First-principles data

the reaction Co(CH2CHCH2)(CO)* → Co(CH2CHCH2)* + CO* on Co(0001) by rev-vdW-DF2 (remark: this method puts whole depositions too far uphill) → reaction energy at infinite separation of the adsorbed species 0.12 eV
dissociation of adsorbed MoF3 into MoF2* and F* on Si-terminated Mo3Si(110) by RPBE//rev-vdW-DF2 (remark: this method puts whole depositions too far uphill) → reaction energy at infinite separation of the adsorbed species -0.26 eV
reaction OH* → H* + O* on Al-terminated RuAl(100) precovered with 20.5 O per nm², cell cross-section 1.07 nm^2 by optB88-vdW//rev-vdW-DF2 (remark: not checked against measurements; the surface itself rearranges; the layer rearranges into a higher form than its reference, and a lower one may exist; an adsorbed state may be short-lived; the layer has a lower arrangement that the search missed; may include a further rebuilding of the surface) → reaction energy at infinite separation of the adsorbed species 0.62 eV
amorphous HfO2 surface with an OH density of 6.7 nm⁻², reaction O-H* + HfCp(NMe2)3 → O-Hf(C5H5)(NMe2)2* + HNMe2 (HfCp(NMe2)3 = (cyclopentadienyl)tris(dimethylamido)hafnium) at a full inhibitor layer of acetic acid (bound by AcOH + OH* → C2H3O2* + H2O; 6.7 per nm²), less one molecule per cell,, simulation cell cross-section 1.19 nm² by rev-vdW-DF2//r2SCAN+rVV10 (remark: not checked against measurements; a surface atom is drawn up, over an unknown barrier; one patch of a glass that a learned potential made; other bonds change too) → adsorbed-product state energy with respect to the isolated reactants -0.61 eV
pristine Ru(0001) surface, reaction MoCl3* → MoCl2* + Cl* (further dissociation; following MoCl5 → MoCl4* + Cl* and then MoCl4* → MoCl3* + Cl*; the grafted Mo is bonded to four Ru of the surface), periodic surface cell, 1.01 nm² by r2SCAN+rVV10 (remark: not checked against measurements; other bonds change too; the initial surface has a lower form) → energy change of the reaction -1.44 eV
clean In0.5Ga0.5As(110) slab, etch step *InF2 + HF(g) → *InF2-F + H (on 1 As) (HF splitting its H-F bond; once the site has reacted with 2 HF), 1.46 nm^2 surface supercell by ωB97M-V//r2SCAN+rVV10 (remark: not checked against measurements; the alloy is an ordered stand-in) → energy change from the separated reactants to the product -0.72 eV
reaction Al(N(CH3)2)I2* → Al(N(CH3)2)I* + I* on Al-terminated θ-CuAl2(001) by rev-vdW-DF2 (remark: this method puts whole depositions too far uphill) → reaction energy at infinite separation of the adsorbed species -0.15 eV
dissociation of adsorbed CH3CHCHC into adsorbed CH2CHCHC and adsorbed H on the Si-terminated (021) surface of C49-TiSi2 (indexed with a < c < b) by optB88-vdW//rev-vdW-DF2 (remark: not checked against measurements) → reaction energy at infinite separation of the adsorbed species 0.09 eV
HCOOH* dissociation into HCO* and OH* on Cl-precovered Rh(111) (6.0 Cl/nm²), cell cross-section 1.01 nm^2 by rev-vdW-DF2 (remark: not checked against measurements) → reaction energy at infinite separation of the adsorbed species 0.55 eV
amorphous SiOCN with 11% H (modelled as Si40O40N18C10H14), reaction Si-N + NH3 → Si-NH2 + H-N of one molecule with one Si-N bond, at one 1.73 Å bond picked as typical, with the attacked Si bonded to 2 O, 1 N and 1 C, and the leaving N to 3 Si at angles of 116° and 118° to the bond by r2SCAN on r2SCAN+rVV10 geometries (remark: the same calculation in r2SCAN+rVV10 missed its lab check on reaction energies; the glass is a bond-switching model; the attacked bond doesn't fully break) → energy of reaction from the separated gas molecule and glass, negative when energetically favored 1.94 eV
the reaction Ti(N(CH3)2)3(NH2)(Cp)* → Ti(N(CH3)2)3Cp(NH)* + H* on N/Ti-terminated TiN(100) by RPBE//rev-vdW-DF2 (remark: this method puts whole depositions too far uphill) → reaction energy at infinite separation of the adsorbed species 0.57 eV
H-terminated GaN(0001) apart from the reaction site, reaction CH3* + H* → CH4(g) (recombinative desorption) at two neighbouring top atoms (In-CH3 and Ga-H), three-quarters of the surface atoms H-terminated, A = 1.05 nm² per cell by r2SCAN+rVV10 (remark: not checked against measurements) → energy change of reaction, final state = separated products 1.26 eV, energy of reaction to the adsorbed products (desorption not included) 0.94 eV, E_des (product) 0.32 eV
amorphous Si3N4 with surface densities of 4.3 NH2 and 4.3 NH per nm², reaction Mo(CO)6 → Mo(CO)5* + CO at a full inhibitor layer of CF3COOH (bound by CF3COOH + NH2* → C2O2F3* + NH3; 3.4 per nm²), simulation cell cross-section 1.16 nm² by rev-vdW-DF2//r2SCAN+rVV10 (remark: not checked against measurements; its edge-sharing tetrahedra may be unusually reactive; one patch of a glass that a learned potential made; the slab has a lower form) → adsorbed-product state energy with respect to the isolated reactants 1.29 eV, net reaction energy with reactants and products at infinite separation 1.40 eV
dissociation of adsorbed CH3CH(CH3)O into CH3C(CH3)O* and H* on Al-terminated Al3Ti(110) by r2SCAN+rVV10//rev-vdW-DF2 (remark: not checked against measurements) → reaction energy at infinite separation of the adsorbed species 1.06 eV
Al(N(CH3)2)(Me-amd)(ads) → Al(N(CH3)2)(ads) + Me-amd(ads) on Al3Sc(111) (Al/Sc termination), Me-amd: N,N'-dimethylacetamidinate by RPBE//rev-vdW-DF2 (remark: this method puts whole depositions too far uphill) → reaction energy at infinite separation of the adsorbed species 0.76 eV
surface reaction Ir(CO)2_ads → Ir(CO)_ads + CO_ads at the Al/Ir-terminated (110) surface of IrAl by r2SCAN+rVV10//rev-vdW-DF2 (remark: this method puts whole depositions too far uphill) → reaction energy at infinite separation of the adsorbed species 0.00 eV
SiH3OC(CH3)(CHC(CH3)(O))(a) fragmentation to acac(a) + SiH3(a) on (110)-oriented CsCl-type RuSi with Ru and Si in the terminating layer, acac: acetylacetonate by RPBE//rev-vdW-DF2 (remark: not checked against measurements; a lower, chelated state may have been missed) → reaction energy at infinite separation of the adsorbed species -0.03 eV
otherwise hydrogen-covered silicon (110) surface, reaction Cl* + H* → HCl(g) (recombinative desorption) at two top atoms that surface each other across a trough (Si-Cl and Si-H), periodic surface cell, 1.25 nm² by r2SCAN+rVV10 (remark: not checked against measurements) → energy change of reaction, final state = separated products 3.12 eV, energy of reaction to the adsorbed products (desorption not included) 2.89 eV, E_des (product) 0.22 eV
reaction Ta(N(CH3)2)2(NH2)* → Ta(N(CH3)2)(NH2)* + N(CH3)2* on N-terminated ε-TaN(10-11) by r2SCAN+rVV10//rev-vdW-DF2 (remark: this method puts whole depositions too far uphill) → reaction energy at infinite separation of the adsorbed species -0.33 eV
the reaction CH2C(O)O* + O* → CHC(O)O* + OH* on Ir(211) by rev-vdW-DF2 (remark: not checked against measurements) → reaction energy at infinite separation of the adsorbed species 0.15 eV
C–H scission of CpH* to (Cp)* and H* over the RhAl(110) facet terminated by aluminum and rhodium by RPBE//rev-vdW-DF2 (remark: not checked against measurements) → reaction energy at infinite separation of the adsorbed species 0.08 eV
the reaction N(CH3)2* + N2H4* → HN(CH3)2* + NH2NH* on Mo/N-terminated β-Mo2N(001) by optB88-vdW//rev-vdW-DF2 (remark: not checked against measurements) → reaction energy at infinite separation of the adsorbed species -0.62 eV
amorphous Al2O3 surface with an OH density of 7.2 nm⁻², reaction BuNH2 → C4H10N* + H* (by N-H scission; BuNH2 = butylamine), simulation cell cross-section 1.11 nm² by optB88-vdW//r2SCAN+rVV10 (remark: not checked against measurements; one patch of a glass that a learned potential made; the slab has a lower form) → adsorbed-product state energy with respect to the isolated reactants -0.54 eV
pristine W(110), reaction Ru(tmm)(CO)3 → Ru(CO)3* + tmm* (Ru(tmm)(CO)3 = tricarbonyl(trimethylenemethane)ruthenium), simulation cell cross-section 1.13 nm² by r2SCAN+rVV10 (remark: not checked against measurements) → reaction energy with the products still adsorbed and the surface annealed, referenced to the separated reactants -6.42 eV